{"formula": "K2Cd2PbAs", "sg": "P4mm", "xc": "DFT-r2SCAN", "300 K resistivity of 8-nm-wide square nanowires calculated with the r²SCAN functional [μΩ-cm]": 29.1}
{"formula": "Rh2Sb", "sg": "Fm-3m", "xc": "DFT-r2SCAN", "300 K resistivity of 8-nm-wide square nanowires calculated with the r²SCAN functional [μΩ-cm]": 20.5}
{"formula": "ZrSiS", "sg": "P4/nmm", "xc": "DFT-r2SCAN", "300 K resistivity of 8-nm-wide square nanowires calculated with the r²SCAN functional [μΩ-cm]": 60.1}
{"formula": "LiMgPdPt", "sg": "F-43m", "xc": "DFT-r2SCAN", "300 K resistivity of 8-nm-wide square nanowires calculated with the r²SCAN functional [μΩ-cm]": 16.8}
{"formula": "Sc2RuPt", "sg": "Fm-3m", "xc": "DFT-r2SCAN", "300 K resistivity of 8-nm-wide square nanowires calculated with the r²SCAN functional [μΩ-cm]": 26.9}
{"formula": "ThRhAl", "sg": "P-62m", "xc": "DFT-r2SCAN", "300 K resistivity of 8-nm-wide square nanowires calculated with the r²SCAN functional [μΩ-cm]": 39.8}
{"formula": "LaOsN2", "sg": "P4/mmm", "xc": "DFT-r2SCAN", "300 K resistivity of 8-nm-wide square nanowires calculated with the r²SCAN functional [μΩ-cm]": 12.5}
{"formula": "PtAlO2", "sg": "R-3m", "xc": "DFT-r2SCAN", "300 K resistivity of 8-nm-wide square nanowires calculated with the r²SCAN functional [μΩ-cm]": 9.7}
{"formula": "ScTiAlB2", "sg": "Amm2", "xc": "DFT-r2SCAN", "300 K resistivity of 8-nm-wide square nanowires calculated with the r²SCAN functional [μΩ-cm]": 30.9}
{"formula": "NaCa4", "sg": "P63/mmc", "xc": "DFT-r2SCAN", "300 K resistivity of 8-nm-wide square nanowires calculated with the r²SCAN functional [μΩ-cm]": 23.1}
{"formula": "BaPt2Zn2", "sg": "I4/mmm", "xc": "DFT-r2SCAN", "300 K resistivity of 8-nm-wide square nanowires calculated with the r²SCAN functional [μΩ-cm]": 35.2}
{"formula": "Pt2Zn", "sg": "I4/mmm", "xc": "DFT-r2SCAN", "300 K resistivity of 8-nm-wide square nanowires calculated with the r²SCAN functional [μΩ-cm]": 8.8}
{"formula": "Sc3Ti2N5", "sg": "I4/mmm", "xc": "DFT-r2SCAN", "300 K resistivity of 8-nm-wide square nanowires calculated with the r²SCAN functional [μΩ-cm]": 62.1}
{"formula": "Sc2PtZn", "sg": "Fm-3m", "xc": "DFT-r2SCAN", "300 K resistivity of 8-nm-wide square nanowires calculated with the r²SCAN functional [μΩ-cm]": 40.4}
{"formula": "LiPd", "sg": "R-3m", "xc": "DFT-r2SCAN", "300 K resistivity of 8-nm-wide square nanowires calculated with the r²SCAN functional [μΩ-cm]": 7.8}
{"formula": "LaGa2", "sg": "P6/mmm", "xc": "DFT-r2SCAN", "300 K resistivity of 8-nm-wide square nanowires calculated with the r²SCAN functional [μΩ-cm]": 62.4}
{"formula": "Li2PdP", "sg": "R3m", "xc": "DFT-r2SCAN", "300 K resistivity of 8-nm-wide square nanowires calculated with the r²SCAN functional [μΩ-cm]": 22.4}
{"formula": "SrPd3In2", "sg": "P6mm", "xc": "DFT-r2SCAN", "300 K resistivity of 8-nm-wide square nanowires calculated with the r²SCAN functional [μΩ-cm]": 10.3}
{"formula": "Ti5Al2C3", "sg": "R-3m", "xc": "DFT-r2SCAN", "300 K resistivity of 8-nm-wide square nanowires calculated with the r²SCAN functional [μΩ-cm]": 20.6}
{"formula": "Zr3Cu", "sg": "P4/mmm", "xc": "DFT-r2SCAN", "300 K resistivity of 8-nm-wide square nanowires calculated with the r²SCAN functional [μΩ-cm]": 54.9}
{"formula": "Li3Ce3BeB2", "sg": "P-62m", "xc": "DFT-r2SCAN", "300 K resistivity of 8-nm-wide square nanowires calculated with the r²SCAN functional [μΩ-cm]": 179.3}
{"formula": "Nb2CP", "sg": "P63/mmc", "xc": "DFT-r2SCAN", "300 K resistivity of 8-nm-wide square nanowires calculated with the r²SCAN functional [μΩ-cm]": 30.9}
{"formula": "CeMg2Si2-type BaPd2As2", "xc": "DFT-r2SCAN", "300 K resistivity of 8-nm-wide square nanowires calculated with the r²SCAN functional [μΩ-cm]": 36.7}
{"formula": "Hf4Sn3B4", "sg": "R3m", "xc": "DFT-r2SCAN", "300 K resistivity of 8-nm-wide square nanowires calculated with the r²SCAN functional [μΩ-cm]": 21.3}
{"formula": "LiScSn2", "sg": "P4/mmm", "xc": "DFT-r2SCAN", "300 K resistivity of 8-nm-wide square nanowires calculated with the r²SCAN functional [μΩ-cm]": 36.9}
{"formula": "Pa3HfCo4Sn4", "sg": "P-43m", "xc": "DFT-r2SCAN", "300 K resistivity of 8-nm-wide square nanowires calculated with the r²SCAN functional [μΩ-cm]": 130.6}
{"formula": "Sc6N2H7", "sg": "P-31m", "xc": "DFT-r2SCAN", "300 K resistivity of 8-nm-wide square nanowires calculated with the r²SCAN functional [μΩ-cm]": 54.0}
{"formula": "Ac2GeBr", "sg": "R-3m", "xc": "DFT-r2SCAN", "300 K resistivity of 8-nm-wide square nanowires calculated with the r²SCAN functional [μΩ-cm]": 73.1}
{"formula": "Pd4AuTl2Se2", "sg": "P4/mmm", "xc": "DFT-r2SCAN", "300 K resistivity of 8-nm-wide square nanowires calculated with the r²SCAN functional [μΩ-cm]": 70.0}
{"formula": "CaRhN", "sg": "P42/mmc", "xc": "DFT-r2SCAN", "300 K resistivity of 8-nm-wide square nanowires calculated with the r²SCAN functional [μΩ-cm]": 11.9}
{"formula": "CaSnAs", "sg": "P4/nmm", "xc": "DFT-r2SCAN", "300 K resistivity of 8-nm-wide square nanowires calculated with the r²SCAN functional [μΩ-cm]": 48.9}
{"formula": "Y3AlBr3", "sg": "Pm-3m", "xc": "DFT-r2SCAN", "300 K resistivity of 8-nm-wide square nanowires calculated with the r²SCAN functional [μΩ-cm]": 78.4}